Task: estimate the r²SCAN molecular dynamics result for one impact of a neutral 50 eV Ar atom on bare amorphous Al₂O₃ (normal incidence, impact parameters 0.79 Å to O (0.6 Å deep) and 0.88 Å to Al (1.2 Å deep), slab at 0 K, depth measured from the topmost host atom, positive inward) (remark: one trajectory, not a mean; a learned potential made the glass).
Answer: projectile depth position (t = 0.8 fs) -2.62 Å, projectile depth position (t = 5 fs) -1.97 Å, projectile depth position (t = 9.2 fs) -1.32 Å, projectile depth position (t = 13.4 fs) -0.70 Å, projectile depth position (t = 19 fs) -0.03 Å and projectile depth position (t = 20 fs) 0.06 Å

Q: What does r²SCAN molecular dynamics give for one impact of a neutral 25 eV H atom on bare TiN(100) (incident along the normal, on a line that passes 1.08 Å from N at the top and 1.12 Å from Ti 0.2 Å below the top, slab at 0 K, at the moment of the greatest force on the projectile) (remark: the slab is thin for this impact; one trajectory, not a mean; leaves out the loss to the electrons, which may be larger)?
A: The depth of the incident particle beneath the highest host atom (negative when above) is 6.43 Å.